DFT results

antiperovskite Sc3AlC (Pm-3m) was studied in r2SCAN+rVV10, where its total magnetic moment per atom equals 0.00 μB per atom.
Sn<sub>2</sub>ZnCdAs<sub>4</sub> (I-4) was studied in HSE06+D3, where its total magnetic moment per atom equals 0.00 μB per atom.
Within r2SCAN+rVV10, GaNi<sub>2</sub>Zr<sub>2</sub>Sb (R3m) is found to have a total magnetic moment per atom of 0.00 μB per atom.
Within HSE06, WPb<sub>2</sub>O<sub>5</sub> (C2/m) is found to have a total magnetic moment per atom of 0.00 μB per atom.
Within r²SCAN, Ge<sub>2</sub>Te<sub>3</sub> (P-1) is found to have a total magnetic moment per atom of 0.00 μB per atom.
Within r2SCAN+rVV10, tetragonal TiPbO<sub>3</sub> (P4mm) is found to have a total magnetic moment per atom of 0.00 μB per atom.
AlIn<sub>2</sub>N<sub>3</sub> (Cmc2<sub>1</sub>) was studied in r2SCAN+rVV10, where its total magnetic moment per atom equals 0.00 μB per atom.
Ti<sub>3</sub>Sc<sub>4</sub>O<sub>12</sub> (P-1) was studied in r²SCAN, where its total magnetic moment per atom equals 0.00 μB per atom.
Within r²SCAN, Zr4CN (Imma) (remark: the magnetic order is undecided) is found to have a total magnetic moment per atom of 0.07 μB per atom.
Within r²SCAN, Heusler AlHfNi<sub>2</sub> (Fm-3m) is found to have a total magnetic moment per atom of 0.00 μB per atom.
Within r2SCAN+rVV10, Sc<sub>3</sub>GeTe<sub>2</sub> (P-3m1) is found to have a total magnetic moment per atom of 0.00 μB per atom.
Within r²SCAN, Ni<sub>2</sub>ZrGdAs<sub>2</sub> (P-3m1) is found to have a total magnetic moment per atom of 1.22 μB per atom.
Within r2SCAN+rVV10, Li2NiOF2 (P4/nmm) is found to have a total magnetic moment per atom of 0.00 μB per atom.
Within HSE06+D3, PbLi<sub>2</sub>GeO<sub>4</sub> (I-42m) is found to have a total magnetic moment per atom of 0.00 μB per atom.
Within r2SCAN+U, BaLu7W8O32 (P1) (remark: the magnetic order is undecided) is found to have a total magnetic moment per atom of 0.15 μB per atom.
ordered HgTe<sub>0.5</sub>S<sub>0.5</sub> (I-42d) was studied in r2SCAN+rVV10, where its total magnetic moment per atom equals 0.00 μB per atom.
Within r²SCAN, In<sub>2</sub>Cd<sub>2</sub>O<sub>5</sub> (R3m) is found to have a total magnetic moment per atom of 0.00 μB per atom.
Within r2SCAN+rVV10, ReTi<sub>2</sub> (P-3m1) is found to have a total magnetic moment per atom of 0.00 μB per atom.
Zr<sub>7</sub>MnO<sub>16</sub> (P1) was studied in r²SCAN (remark: the magnetic order is undecided), where its total magnetic moment per atom equals 0.12 μB per atom.
La<sub>2</sub>Ba<sub>2</sub>Se<sub>5</sub> (Cmce) was studied in r²SCAN, where its total magnetic moment per atom equals 0.00 μB per atom.
Ti<sub>2</sub>LaNaO<sub>6</sub> (Pmn2<sub>1</sub>) was studied in HSE06, where its total magnetic moment per atom equals 0.00 μB per atom.
Within r2SCAN+U, NaMnCrF6 (P321) (remark: the magnetic order is undecided) is found to have a total magnetic moment per atom of 0.67 μB per atom. Measurements on NaMnCrF6 (phase not stated) find a saturation moment per atom of 0.67 μB (4.2 K).
hexagonal RbMgF3 (P63/mmc) was studied in r²SCAN, where its total magnetic moment per atom equals 0.00 μB per atom.
IrNiF<sub>6</sub> (R-3) was studied in r²SCAN, where its total magnetic moment per atom equals 0.38 μB per atom.